Simulation summary

At the HSE06 level, CuCdSn2Sb4 (I-4, No. 82) shows a density of states within about 0.2 eV of the Fermi level of 0.353 states/eV per atom.
According to rVV10, WHf3Se8 (P-6m2, No. 187) has a lowest optical phonon at the zone centre (negative if imaginary) of 10.50 cm⁻¹.
At the PET-OMAD-S (machine-learned potential) level, Cu5Ag (P-6m2) shows a volume of 12.4 Å³/atom.
According to PBEsol, YMnCoGe2 (F222, No. 22) has a volume of 15.8 Å³/atom.
According to DD-RSH-CAM, SiN2 (Pa-3, No. 205) (+1.5% uniaxial strain along [110], other dimensions held) has a calculated band gap of 7.35 eV.
At the HSE06 level, A15 Ta3Au (+0.5% uniaxial strain along [001]) shows a calculated band gap of 0.00 eV. Measurements on unstrained Ta3Au (A15, Pm-3n) find a band gap of 0 eV (a metal, no gap).
According to HSE06, MgHgS2 (R3m, No. 160) has a calculated smallest direct gap of 1.718 eV.
At the MS0 level, BaAuGa3 (I4mm, No. 107) shows a density of states within about 0.2 eV of the Fermi level of 0.411 states/eV per atom.